Calculated properties

With r²SCAN, we obtain for an O atom (bonded to 2 Ga and 1 Zn at 1.82 to 2.06 Å) in amorphous In-Ga-Zn-O (In:Ga:Zn = 1:4:1) (defect-free, quenched sample 5) (remark: such values missed their lab check; a learned potential made the glass) a ¹⁷O NMR quadrupolar coupling parameter C_Q of 4.79 MHz and a η_Q of 0.78.
With LAK + defect scattering theory, we obtain for interstitial N complexed with a missing Al atom in vanadium trialuminide (Al₃V) in I4/mmm, no. 139 (vacancy on the 4d Al site, D022 structure) (remark: not checked against measurements; only the initial slope, as a whole at.% may add far less) a direction-averaged residual resistivity per atomic percent in the dilute limit of 147 μΩ cm per at.%.
With GGA-PBEsol, we obtain for the band of the symmetric Ru-C stretch of CH bonded to two C and Ru (one mode per cell) at the reacting site after the step RuCp2 → Ru(C5H5)* + C5H5* on bare Ir(111) (1.0 nm² cell) (remark: not checked against measurements; the product may have lower forms) a surface-normal component of the infrared intensity per cell of 1.9 km/mol.
Calculations on the gas-phase reaction RuI3 → RuI2 + I with CCSD(T)//PBE0-D3(BJ) (remark: not checked against measurements; the program warned about an electronic state; spin-orbit coupling is treated only roughly) yield a ΔH_298K of reaction of 163.7 kJ/mol.
With ωB97M-V//r²SCAN+rVV10, we obtain for the reaction Si-H* + Sb(OEt)3 → Si-Sb(OEt)2* + EtOH (ligand exchange on a hydrogen-ended surface) on H-terminated Si(100)-(2×1) with one H per dimer atom (1.18 nm² cell) (remark: not checked against measurements; includes a rearrangement after desorption) an energy cost of desorbing the gaseous product from the surface of -0.53 eV.
With PBEsol ΔSCF on r²SCAN+rVV10 geometries, we obtain for a Cl atom (bonded to Mo, and to Pd of the surface; one of 2 alike) of intact adsorbed MoO2Cl2 on bare Pd(111) (coverage 0.95 per nm²) (remark: not checked against measurements; at best metastable, as a reacted form is lower) a Cl 2p3/2 binding energy shift relative to Cl bonded to Mo in gas-phase MoO₂Cl₂ (work function of the adsorbate-free surface added) of -2.91 eV.
With r²SCAN, we obtain for an O atom (bonded to 1 In and 2 Ga; 3.23 Å from the defect) at an O vacancy holding two H (charge 0; as two H on metals; the missing O was bonded to 3 Ga; nearest metals Ga at 1.9 Å, Ga at 1.9 Å, Ga at 2.1 Å, Ga at 3.1 Å and Ga at 3.6 Å) in amorphous oxide of In and Ga in the atomic ratio 1:5 (remark: not checked against measurements; a learned potential made the glass; with the core hole its sign may differ) an initial-state chemical shift of the O 1s binding energy from its mean in the defect-free film of -0.14 eV and an initial-state chemical shift of the O 1s XPS binding energy from the same atom's defect-free value of -0.02 eV.
With a mean-field microkinetic model on optB88-vdW//rev-vdW-DF2 (worse than guessing on published processes), we obtain for thermal ALD of MoSi₂ on Si-terminated tetragonal MoSi₂(112) from Mo(N(CH₃)₂)4, then Si₃H₈ (doses: 10 Pa for 2 s then 100 Pa for 10 s, with 5 s purges) (remark: this model missed its lab check; growth from the precursor alone may be false; the model has no sink for the precursor's carbon, so any that stays limits growth; no sign that the precursor is stable; saturation is unsure, as dense layers rebuild the surface) a high-temperature end of the ALD window for a scan from 50 to 400 °C of 175 °C.
With r²SCAN ΔSCF, we obtain for substitutional Al on the Ti site complexed with a missing O atom in rutile titanium(IV) oxide in P4₂/mnm, no. 136 (charge +1, atom: O with 1 Al at 1.87 Å and 2 Ti at 1.93 to 1.98 Å, 1.9 Å from the defect) (remark: such values missed their lab check) an O 1s BE shift vs. pristine crystal of 0.04 eV, an initial-state contribution to the O 1s core-level shift relative to the perfect crystal of -0.22 eV and a ΔE_B(O 1s) due to final-state effects (vs. the pristine host) of 0.26 eV.
Calculations on the reaction SiH3Cl* → SiH2Cl* + H* on Si-terminated C54-TiSi2(111) precovered with 3.9 (Cp) per nm² (1.82 nm² cell) with harmonic transition-state theory on optB88-vdW//rev-vdW-DF2 (remark: the same calculation in rev-vdW-DF2 missed its lab check on clean surfaces' barriers; the layer has a lower arrangement that the search missed; the barrier may be too high, as the path starts above the reactants' lowest state; the path may rise further; only an estimate, as no saddle converged) yield a log10 of the rate constant of the forward reaction in s⁻¹ at 200 °C of -0.3, a log10 of the rate constant of the forward reaction in s⁻¹ at 300 °C of 1.6, a log10 of the rate constant of the forward reaction in s⁻¹ at 400 °C of 3.0 and a log10 of the reactive sticking coefficient at 300 °C, neglecting site blocking by the layer of -9.7.
With HSE, we obtain for Be on Si's site in HfSiO4 in I41/amd (remark: the host's gap may be too narrow) a (0/-1) thermodynamic transition level above the valence band edge of 1.23 eV, a (0/-1) thermodynamic transition level below the conduction band edge of 6.01 eV, a (-1/-2) thermodynamic transition level above the valence band edge of 1.71 eV and a (-1/-2) thermodynamic transition level below the conduction band edge of 5.54 eV.
Calculations on vacancy-mediated migration of Fe in N₃Nb₄ in I4/mmm, no. 139 (on Nb's site, paired with a vacancy of Nb) with r²SCAN yield a q_Bader(Fe) at the transition state of 0.68 e, a magnetic moment of Fe at the transition state of 3.04 μ_B, a V_rel (saddle point) of -3.8 Å^3, a d_min(Fe-N) at the TS of 2.18 Å and a d_min(Fe-Nb) at the TS of 2.79 Å.